Q: What does harmonic transition-state theory on RPBE//rev-vdW-DF2 give for the reaction SiH3CH3* → SiH2CH3* + H* on Co/Si-terminated CoSi(100) precovered with 3.2 Me-amd per nm² (1.56 nm² cell, Me-amd: N,N'-dimethylacetamidinate) (remark: it may split as it lands; the layer has a lower arrangement that the search missed; the reactant is unbound in this method, so this means little)?
A: The log10 of the forward rate constant in s⁻¹ (200 °C) is 4.8, the log10 of the forward rate constant in s⁻¹ (300 °C) is 6.2 and the log10 of the forward rate constant in s⁻¹ (400 °C) is 7.1.

Q: What does harmonic transition-state theory on optB88-vdW//rev-vdW-DF2 give for the reaction Al(CH3)2F* → Al(CH3)F* + CH3* on Pt(111) (remark: the same calculation in rev-vdW-DF2 missed its lab check on barriers; a bond is so stretched that an adsorbate may be little more than its pieces; further bonds break past the saddle)?
A: The log10 of the forward rate constant in s⁻¹ (200 °C) is 12.1, the log10 of the forward rate constant in s⁻¹ (300 °C) is 12.2, the log10 of the forward rate constant in s⁻¹ (400 °C) is 12.2 and the log10 of the backward rate constant in s⁻¹ (300 °C, per site at unit coverages) is 7.1.

Task: estimate the harmonic transition-state theory on RPBE//rev-vdW-DF2 result for Al(CH3)2Cl(ads) → Al(CH3)Cl(ads) + CH3(ads) on RuAl(100) (Al termination, F precoverage 13.0 nm⁻²) (A = 1.07 nm²) (remark: the surface itself rearranges; the layer rearranges into a higher form than its reference, and a lower one may exist; an adsorbed state may be short-lived; the barrier may be too high, as the path starts above the reactants' lowest state; may be too fast, as any rise to the separated fragments isn't counted).
Answer: log10 of the forward rate constant in s⁻¹ (200 °C) 3.1, log10 of the forward rate constant in s⁻¹ (300 °C) 4.6 and log10 of the forward rate constant in s⁻¹ (400 °C) 5.7

Task: estimate the harmonic transition-state theory on optB88-vdW//rev-vdW-DF2 result for the reaction Ir(acac)(CO)2* → Ir(acac)(CO)* + CO* on Ir(211) precovered with 7.7 NH per nm² (1.82 nm² cell, acac: acetylacetonate) (remark: the same calculation in rev-vdW-DF2 missed its lab check on clean surfaces' barriers; it may split as it lands; the barrier may be far too high, as the path may not begin at the reactant's lowest pose; the surface itself rearranges; the layer rearranges into a higher form than its reference, and a lower one may exist; may be too fast, as any rise to the separated fragments isn't counted).
Answer: log10 of the forward rate constant in s⁻¹ (200 °C) 6.3, log10 of the forward rate constant in s⁻¹ (300 °C) 7.4 and log10 of the forward rate constant in s⁻¹ (400 °C) 8.2

Q: What does harmonic transition-state theory on rev-vdW-DF2 give for the dissociation of adsorbed MoBr4 into adsorbed MoBr3 and Br on CH3-precovered Mo(110) (7.1 CH3 per nm²) (A = 1.12 nm²) (remark: this method missed its lab check on clean surfaces' barriers; may be too fast, as any rise to the separated fragments isn't counted)?
A: The log10 of the forward rate constant in s⁻¹ (200 °C) is 8.9, the log10 of the forward rate constant in s⁻¹ (300 °C) is 9.6, the log10 of the forward rate constant in s⁻¹ (400 °C) is 10.1 and the log10 of the reaction probability per collision from the gas (300 °C, if the layer doesn't block it) is 0.0.

Task: estimate the harmonic transition-state theory on r2SCAN+rVV10//rev-vdW-DF2 result for the reaction Ta(CH3)3Cl2* → Ta(CH2)(CH3)2Cl2* + H* on Al-terminated Al3Ta(110) precovered with 7.2 CH3 per nm² (A = 1.4 nm²) (remark: the same calculation in rev-vdW-DF2 missed its lab check on clean surfaces' barriers; the layer has a lower arrangement that the search missed; a lower path may have been missed; may be too fast, as any rise to the separated fragments isn't counted).
Answer: log10 of the forward rate constant in s⁻¹ (200 °C) -5.5, log10 of the forward rate constant in s⁻¹ (300 °C) -2.5, log10 of the forward rate constant in s⁻¹ (400 °C) -0.4 and log10 of the reaction probability per collision from the gas (300 °C, if the layer doesn't block it) -16.2

Q: What does harmonic transition-state theory on rev-vdW-DF2 give for the reaction H2* + Cl* → HCl* + H* on Al-terminated NiAl(100) (remark: this method missed its lab check on barriers; only an estimate, as no saddle converged; a reactant or product has no intact minimum)?
A: The log10 of the forward rate constant in s⁻¹ (200 °C, per site at unit coverages) is -5.9, the log10 of the forward rate constant in s⁻¹ (300 °C, per site at unit coverages) is -3.1 and the log10 of the forward rate constant in s⁻¹ (400 °C, per site at unit coverages) is -1.2.

Task: estimate the harmonic transition-state theory on optB88-vdW//rev-vdW-DF2 result for the elementary step CH3NCH* → CH2NCH* + H* on the Al/Cu-terminated η2-CuAl(001) surface, with cell axes ordered b < c < a (remark: the same calculation in rev-vdW-DF2 missed its lab check on barriers; the barrier may be too low, as DFT didn't follow the whole path).
Answer: log10 of the forward rate constant in s⁻¹ (200 °C) 2.2, log10 of the forward rate constant in s⁻¹ (300 °C) 4.0, log10 of the forward rate constant in s⁻¹ (400 °C) 5.2 and log10 of the backward rate constant in s⁻¹ (300 °C, per site at unit coverages) 6.3

Q: What does harmonic transition-state theory on rev-vdW-DF2 give for the reaction Hf(N(CH3)2)2(NH2)(Cp)* → Hf(N(CH3)2)(NH2)(Cp)* + N(CH3)2* on Hf/N-terminated HfN(100) (remark: this method missed its lab check on barriers)?
A: The log10 of the forward rate constant in s⁻¹ (200 °C) is 8.2, the log10 of the forward rate constant in s⁻¹ (300 °C) is 9.2, the log10 of the forward rate constant in s⁻¹ (400 °C) is 9.8 and the log10 of the backward rate constant in s⁻¹ (300 °C, per site at unit coverages) is 3.8.

Task: estimate the harmonic transition-state theory on RPBE//rev-vdW-DF2 result for the reaction Ru(acac)2(CO)2* + H* → Ru(acac)(CO)2* + Hacac* on Ru(10-15) precovered with 8.9 H per nm² (1.69 nm² cell, Hacac: acetylacetone (enol), acac: acetylacetonate) (remark: DFT didn't follow the whole path; may be too fast, as any rise to the separated fragments isn't counted).
Answer: log10 of the forward rate constant in s⁻¹ (200 °C, per site at unit coverages) -0.2, log10 of the forward rate constant in s⁻¹ (300 °C, per site at unit coverages) 2.3 and log10 of the forward rate constant in s⁻¹ (400 °C, per site at unit coverages) 4.0

Q: What does harmonic transition-state theory on rev-vdW-DF2 give for the reaction Ru(C6H6)* → Ru(cyclo[CCHCHCHCHCH])* + H* on Ru/Si-terminated CsCl-type RuSi(110) precovered with 14.4 Si per nm² (A = 0.97 nm²) (remark: this method missed its lab check on clean surfaces' barriers; the surface itself rearranges; the barrier may be too low, as DFT didn't follow the whole path)?
A: The log10 of the forward rate constant in s⁻¹ (200 °C) is -4.3, the log10 of the forward rate constant in s⁻¹ (300 °C) is -1.2, the log10 of the forward rate constant in s⁻¹ (400 °C) is 1.0 and the log10 of the backward rate constant in s⁻¹ (300 °C, per site at unit coverages) is 1.3.

Task: estimate the harmonic transition-state theory on r2SCAN+rVV10//rev-vdW-DF2 result for the reaction Co(EtCp)2* → Co(EtCp)* + (EtCp)* on Si-terminated CoSi2(111) precovered with 16.1 Si per nm² (A = 1.49 nm²) (remark: the same calculation in rev-vdW-DF2 missed its lab check on clean surfaces' barriers; DFT didn't follow the whole path; may be too fast, as any rise to the separated fragments isn't counted).
Answer: log10 of the forward rate constant in s⁻¹ (200 °C) -3.0, log10 of the forward rate constant in s⁻¹ (300 °C) 0.0, log10 of the forward rate constant in s⁻¹ (400 °C) 2.1 and log10 of the reaction probability per collision from the gas (300 °C) -5.1

Q: What does harmonic transition-state theory on r2SCAN+rVV10//rev-vdW-DF2 give for the reaction MoF3* → MoF2* + F* on Si-terminated hexagonal MoSi2(10-11) (remark: the same calculation in rev-vdW-DF2 missed its lab check on barriers; the surface itself rearranges; a bond is so stretched that an adsorbate may be little more than its pieces; the saddle has no imaginary mode on a rigid slab; the path may not begin at the reactant's pose)?
A: The log10 of the forward rate constant in s⁻¹ (200 °C) is 9.8, the log10 of the forward rate constant in s⁻¹ (300 °C) is 10.2 and the log10 of the forward rate constant in s⁻¹ (400 °C) is 10.5.

Q: What does harmonic transition-state theory on rev-vdW-DF2 give for the reaction Cu(Me-amd)* → Cu* + Me-amd* on Al-terminated θ-CuAl2(001) precovered with 16.4 H per nm² (1.46 nm² cell, Me-amd: N,N'-dimethylacetamidinate) (remark: this method missed its lab check on clean surfaces' barriers; the surface itself rearranges; the layer rearranges into a higher form than its reference, and a lower one may exist; an adsorbed state may be short-lived; it may split as it lands; the saddle has no imaginary mode on a rigid slab; the search may have missed a lower arrangement of the layer; may include a further rebuilding of the surface; may be too fast, as any rise to the separated fragments isn't counted)?
A: The log10 of the forward rate constant in s⁻¹ (200 °C) is 9.7, the log10 of the forward rate constant in s⁻¹ (300 °C) is 10.3 and the log10 of the forward rate constant in s⁻¹ (400 °C) is 10.7.

Task: estimate the harmonic transition-state theory on rev-vdW-DF2 result for the dissociation of adsorbed CH3CH(CH3)OH into adsorbed CH3CH(CH3)O and H on CH2CHCH2-precovered Rh(111) (3.0 CH2CHCH2 per nm²) (A = 1.01 nm²) (remark: this method missed its lab check on clean surfaces' barriers; may be too fast, as any rise to the separated fragments isn't counted).
Answer: log10 of the forward rate constant in s⁻¹ (200 °C) 6.1, log10 of the forward rate constant in s⁻¹ (300 °C) 7.1 and log10 of the forward rate constant in s⁻¹ (400 °C) 7.8

Task: estimate the harmonic transition-state theory on rev-vdW-DF2 result for SiBrI2* → SiI2* + Br* on the Si-terminated Mo5Si3(110) surface (remark: this method missed its lab check on barriers; further bonds break past the saddle).
Answer: log10 of the forward rate constant in s⁻¹ (200 °C) 11.6, log10 of the forward rate constant in s⁻¹ (300 °C) 11.8, log10 of the forward rate constant in s⁻¹ (400 °C) 12.0 and log10 of the backward rate constant in s⁻¹ (300 °C, per site at unit coverages) 5.1

Q: What does harmonic transition-state theory on r2SCAN+rVV10//rev-vdW-DF2 give for the surface reaction SiHCl3* → SiHCl2* + Cl* over PtSi(011), Si-terminated, axes b < a < c, with a preadsorbed F density of 5.1 per nm² (A = 1.58 nm²) (remark: the same calculation in rev-vdW-DF2 missed its lab check on clean surfaces' barriers)?
A: The log10 of the forward rate constant in s⁻¹ (200 °C) is -7.5, the log10 of the forward rate constant in s⁻¹ (300 °C) is -4.1, the log10 of the forward rate constant in s⁻¹ (400 °C) is -1.8 and the log10 of the reaction probability per collision from the gas (300 °C, if the layer doesn't block it) is -16.9.

Q: What does harmonic transition-state theory on RPBE//rev-vdW-DF2 give for the reaction Si2Cl6* → SiCl2SiCl3* + Cl* on Ni-terminated δ-Ni2Si(100) (axes b < a < c) precovered with 3.8 Cl per nm² (A = 1.05 nm²) (remark: the layer rearranges into a higher form than its reference, and a lower one may exist; DFT didn't follow the whole path; may be too fast, as any rise to the separated fragments isn't counted; the reactant is unbound in this method, so this means little)?
A: The log10 of the forward rate constant in s⁻¹ (200 °C) is 2.7, the log10 of the forward rate constant in s⁻¹ (300 °C) is 4.3 and the log10 of the forward rate constant in s⁻¹ (400 °C) is 5.5.

Q: What does harmonic transition-state theory on RPBE//rev-vdW-DF2 give for the reaction Ti(CH3)2* → Ti(CH2)(CH3)* + H* on Si/Ti-terminated C54-TiSi2(131) (axes a < b < c) (remark: the barrier may be too low, as DFT didn't follow the whole path)?
A: The log10 of the forward rate constant in s⁻¹ (200 °C) is 2.7, the log10 of the forward rate constant in s⁻¹ (300 °C) is 4.5, the log10 of the forward rate constant in s⁻¹ (400 °C) is 5.7 and the log10 of the backward rate constant in s⁻¹ (300 °C, per site at unit coverages) is 9.1.

Q: What does harmonic transition-state theory on rev-vdW-DF2 give for the reaction Ti(N(CH3)2)2(NH)Cl2* + H* → Ti(N(CH3)2)2(NH)Cl* + HCl* on N/Ti-terminated TiN(100) (remark: this method missed its lab check on barriers; the path's real top is probably higher; only an estimate, as no saddle converged; a reactant or product has no intact minimum)?
A: The log10 of the forward rate constant in s⁻¹ (200 °C, per site at unit coverages) is -8.5, the log10 of the forward rate constant in s⁻¹ (300 °C, per site at unit coverages) is -4.6 and the log10 of the forward rate constant in s⁻¹ (400 °C, per site at unit coverages) is -1.8.

Q: What does harmonic transition-state theory on r2SCAN+rVV10//rev-vdW-DF2 give for AlCl3* → AlCl2* + Cl* on Al/Sc-terminated Al3Sc(111) with 2.5 Me-amd per nm² (2.03 nm² cell, Me-amd: N,N'-dimethylacetamidinate) (remark: the same calculation in rev-vdW-DF2 missed its lab check on clean surfaces' barriers; the layer rearranges into a higher form than its reference, and a lower one may exist; the saddle has no imaginary mode on a rigid slab; may be too fast, as any rise to the separated fragments isn't counted)?
A: The log10 of the forward rate constant in s⁻¹ (200 °C) is 6.0, the log10 of the forward rate constant in s⁻¹ (300 °C) is 7.2 and the log10 of the forward rate constant in s⁻¹ (400 °C) is 8.1.

Q: What does harmonic transition-state theory on optB88-vdW//rev-vdW-DF2 give for the elementary step CH3I* → CH3* + I* on the Si-terminated (210) surface of HfSi (cell with b < c < a) (remark: the same calculation in rev-vdW-DF2 missed its lab check on barriers)?
A: The log10 of the forward rate constant in s⁻¹ (200 °C) is 6.7, the log10 of the forward rate constant in s⁻¹ (300 °C) is 7.7, the log10 of the forward rate constant in s⁻¹ (400 °C) is 8.4, the log10 of the backward rate constant in s⁻¹ (300 °C, per site at unit coverages) is -0.2 and the log10 of the reaction probability per collision from the gas (300 °C) is 0.0.

Q: What does harmonic transition-state theory on rev-vdW-DF2 give for the NiSi(010) surface step SiCl2CH3(ad) → SiClCH3(ad) + Cl(ad) (Ni/Si-terminated, cell edges b < a < c) (remark: this method missed its lab check on barriers)?
A: The log10 of the forward rate constant in s⁻¹ (200 °C) is 9.2, the log10 of the forward rate constant in s⁻¹ (300 °C) is 9.8, the log10 of the forward rate constant in s⁻¹ (400 °C) is 10.2 and the log10 of the backward rate constant in s⁻¹ (300 °C, per site at unit coverages) is 4.5.

Task: estimate the harmonic transition-state theory on optB88-vdW//rev-vdW-DF2 result for the reaction Si2Cl6* → SiCl2SiCl3* + Cl* on Si-terminated TaSi2(10-12) precovered with 6.5 CH3 per nm² (A = 1.53 nm²) (remark: the same calculation in rev-vdW-DF2 missed its lab check on clean surfaces' barriers; the surface itself rearranges; the barrier may be too low, as DFT didn't follow the whole path; may be too fast, as any rise to the separated fragments isn't counted).
Answer: log10 of the forward rate constant in s⁻¹ (200 °C) 6.9, log10 of the forward rate constant in s⁻¹ (300 °C) 8.0, log10 of the forward rate constant in s⁻¹ (400 °C) 8.8 and log10 of the reaction probability per collision from the gas (300 °C, if the layer doesn't block it) -3.4

Task: estimate the harmonic transition-state theory on r2SCAN+rVV10//rev-vdW-DF2 result for the reaction ZrBr2* → ZrBr* + Br* on Si-terminated ZrSi2(021) (axes c < a < b) (remark: the same calculation in rev-vdW-DF2 missed its lab check on barriers).
Answer: log10 of the forward rate constant in s⁻¹ (200 °C) 3.7, log10 of the forward rate constant in s⁻¹ (300 °C) 5.2, log10 of the forward rate constant in s⁻¹ (400 °C) 6.3 and log10 of the backward rate constant in s⁻¹ (300 °C, per site at unit coverages) 5.3

Task: estimate the harmonic transition-state theory on rev-vdW-DF2 result for ZrI4* + AlCl3* → AlCl3I* + ZrI3* over Al-terminated ZrAl3(110) in the D0_23 structure (remark: this method missed its lab check on barriers).
Answer: log10 of the forward rate constant in s⁻¹ (200 °C, per site at unit coverages) -7.6, log10 of the forward rate constant in s⁻¹ (300 °C, per site at unit coverages) -4.2, log10 of the forward rate constant in s⁻¹ (400 °C, per site at unit coverages) -1.7 and log10 of the backward rate constant in s⁻¹ (300 °C, per site at unit coverages) 6.0

Q: What does harmonic transition-state theory on RPBE//rev-vdW-DF2 give for the ALD surface step Ti(CH3)* + H* → Ti* + CH4* on the Si/Ti-terminated Ti5Si3(0001) slab (remark: the program warned about an electronic state; the saddle is only one stage's, and another may be higher; DFT didn't follow the whole path)?
A: The log10 of the forward rate constant in s⁻¹ (200 °C, per site at unit coverages) is -2.4, the log10 of the forward rate constant in s⁻¹ (300 °C, per site at unit coverages) is 0.4, the log10 of the forward rate constant in s⁻¹ (400 °C, per site at unit coverages) is 2.3 and the log10 of the backward rate constant in s⁻¹ (300 °C, per site at unit coverages) is 9.4.